PBEsol predicts that a (112̄0)-oriented surface of hexagonal KPbP [P6₃mc, No. 186] (film 4.1 angstroms in thickness) has a valence band maximum below the vacuum level of 3.12 eV.
LDA gives a (100)-oriented surface of monoclinic Ba₂MgB₂S₆ [C2/m, No. 12] (film 5.0 angstroms in thickness) a valence band maximum below the vacuum level of 4.42 eV.
LDA gives a (110)-oriented surface of orthorhombic InGaNAs [Pmc2₁, No. 26] (film 6.6 angstroms in thickness) a valence band maximum below the vacuum level of 5.35 eV.
LDA gives a (112̄0)-oriented surface of hexagonal NaBeP [P6̄m2, No. 187] (film 9.1 angstroms in thickness) a valence band maximum below the vacuum level of 4.08 eV.
MS1 gives a (110)-oriented surface of monoclinic K₂PdF₄ [C2/m, No. 12] (film 15.0 angstroms in thickness) a valence band maximum below the vacuum level of 4.49 eV.
HISS predicts that a thin film exposing the (100) face of Sr₂In₂O₅ (thickness: approx. 14 Å, indexing: ordered cell, substitution: Pb for outermost Sr) has a valence band maximum below the vacuum level of 5.80 eV.
HISS gives a (010)-oriented surface of monoclinic Sc₂Se₃ [P2₁/m, No. 11] (film 13.3 angstroms in thickness) a valence band maximum below the vacuum level of 6.54 eV.
HSE06 predicts that a (001)-oriented surface of orthorhombic KSmF₄ [Pnma, No. 62] (film 15.3 angstroms in thickness) has a valence band maximum below the vacuum level of 7.80 eV.
r2SCAN predicts that a (100)-oriented surface of orthorhombic In₃Al₂N₂P₃ [Imm2, No. 44] (film 5.6 angstroms in thickness) has a valence band maximum below the vacuum level of 5.12 eV.
SCAN+rVV10 predicts that the (110) surface of Zn2SnO4 [Cmmm] (9.6 Å film) has a valence band maximum below the vacuum level of 6.61 eV. Experimentally, Zn2SnO4 (Fd-3m) has an ionisation energy of 7.94 eV.
BEEF-vdW predicts that a (111)-oriented surface of antifluorite Mg₂C (film 9.4 angstroms in thickness) has a valence band maximum below the vacuum level of 3.16 eV.
r²SCAN+rVV10 predicts that the (100) surface of Al5P4Sb [I-4] (17.7 Å film) has a valence band maximum below the vacuum level of 5.21 eV.